Calculated properties

Calculations on the neutral Zr vacancy (V<sub>Zr</sub>) in AgCu<sub>4</sub>Zr (F-43m) (in the zirconium-rich limit) with r2SCAN yield a ΔE<sub>f</sub> without atomic relaxation of 2.85 eV and a change in net magnetisation of 0.0 Bohr magnetons. With r²SCAN+rVV10, we obtain for the (110) face of cubic Rb<sub>2</sub>Se (Rb<sub>2</sub>Se termination above Rb<sub>2</sub>Se) an energy of occupied surface states above the valence band maximum of 0.22 eV and a mean in-plane tensile surface stress of 0.1 N/m. Calculations on the F-vacancy pair (F<sub>O</sub>–V<sub>O</sub>) in cubic O<sub>3</sub>Sc<sub>2</sub> with PBE0 yield a (3+/2+) charge transition level above the VBM of 3.60 eV, a (2+/+) charge transition level above the VBM of 4.35 eV, a (+/0) charge transition level above the VBM of 5.46 eV, a (0/−) charge transition level above the VBM of 5.83 eV and a (−/3−) charge transition level above the VBM of 6.06 eV. Calculations on the (152) face of CdSeTe<sub>4</sub>Zn<sub>4</sub> (Imm2) (CdSe termination above Zn<sub>4</sub>Te<sub>4</sub>, from the bulk band edges) with HSE06 yield a CBM depth below vacuum of 3.7 eV. Calculations on the Ba vacancy (V<sub>Ba</sub>) in BaO<sub>3</sub>Sr<sub>2</sub> (P-3m1) (at the defect's most favorable μ limit) with r²SCAN with HSE06 band edges (remark: further charges may be stable) yield a formation energy in the 0 charge state with the Fermi level at the valence band maximum of 2.81 eV, a formation energy in the -1 charge state with the Fermi level at the valence band maximum of 3.24 eV and a formation energy in the -2 charge state with the Fermi level at the valence band maximum of 4.29 eV. Calculations on the (010) face of BiO<sub>2</sub> (Pnna) (a half-occupied layer of Bi termination above O, from the bulk band edges) with r2SCAN yield an ionization potential (IP) of 5.7 eV. With r²SCAN+U, we obtain for the (10-1) face of Fe<sub>3</sub>O<sub>13</sub>P<sub>3</sub>Sr (P2<sub>1</sub>/m) (SrO termination above P) an energy of occupied surface states above the valence band maximum of 0.69 eV and a mean in-plane tensile surface stress of 1.8 N/m. With r²SCAN+U, we obtain for the (10-11) face of 2H-CrCuO<sub>2</sub> (a half-occupied layer of O termination above a half-occupied layer of CuO, a half-occupied layer of Cr, a half-occupied layer of CuO, a half-occupied layer of O and Cr, from the bulk band edges) a CBM depth below vacuum of 3.2 eV.